Within r2SCAN, TmIrSn (space group P-62m) is found to have a calculated density of 13.00 g/cm^3, a formation energy with respect to competing phases of -127 meV per atom and a N(EF) of 0.59 per eV per atom.

Within r2SCAN, ScHfGaGe3 (space group Amm2) is found to have a calculated density of 7.89 g/cm^3, a formation energy with respect to competing phases of 25 meV per atom, a cohesive energy of 4.68 eV atom⁻¹ and a N(EF) of 0.37 per eV per atom.

InSCl (space group R-3m) was studied in rev-vdW-DF2, where its calculated density equals 4.07 g/cm^3.

Na2HgO2 (space group I4/mmm) was studied in r2SCAN, where its calculated density equals 6.00 g/cm^3.

BaLaNb2O6 (space group Fm-3m) was studied in r2SCAN, where its calculated density equals 6.84 g/cm^3, its formation energy with respect to competing phases equals 131 meV per atom, its cohesive energy equals 6.64 eV atom⁻¹ and its N(EF) equals 0.28 per eV per atom.

Within r2SCAN, YPt2Sn (space group P6_3/mmc) is found to have a calculated density of 12.31 g/cm^3, a formation energy with respect to competing phases of -36 meV per atom, a cohesive energy of 5.77 eV atom⁻¹ and a N(EF) of 0.44 per eV per atom.

InBr3 (indium(III) bromide) (space group R-3c) was studied in r²SCAN+rVV10, where its calculated density equals 5.10 g/cm^3, its formation energy with respect to competing phases equals 80 meV per atom and its cohesive energy equals 2.70 eV atom⁻¹. Experimentally, InBr3 (C2/m) has a density of 4.75 g/cm³ and a cohesive energy of 2.59 eV per atom (heats of formation).

Within r²SCAN+rVV10, RbCaCl3 (rubidium calcium chloride) (space group Pm-3m) is found to have a calculated density of 2.54 g/cm^3, a formation energy with respect to competing phases of 22 meV per atom and a cohesive energy of 4.02 eV atom⁻¹.

KNi2Ge2 (space group I4/mmm) was studied in r2SCAN, where its calculated density equals 4.95 g/cm^3, its formation energy with respect to competing phases equals 104 meV per atom, its cohesive energy equals 3.75 eV atom⁻¹ and its N(EF) equals 0.52 per eV per atom.

Li7Cu2Au2Si4 (space group P-42m) was studied in r2SCAN, where its calculated density equals 5.61 g/cm^3, its formation energy with respect to competing phases equals 32 meV per atom, its cohesive energy equals 3.30 eV atom⁻¹ and its N(EF) equals 0.26 per eV per atom.

Within r2SCAN, alpha-ZnP2O6 (space group C2/c) is found to have a calculated density of 3.62 g/cm^3, a formation energy with respect to competing phases of -37 meV per atom and a cohesive energy of 5.03 eV atom⁻¹. Measurements on ZnP2O6 (amorphous) find a density of 2.88 g/cm³ (melt-quenched glass).

Sc2Ru2Rh4C (space group I4/mmm) was studied in r²SCAN+rVV10, where its calculated density equals 9.59 g/cm^3, its formation energy with respect to competing phases equals 54 meV per atom, its cohesive energy equals 6.38 eV atom⁻¹ and its N(EF) equals 0.61 per eV per atom.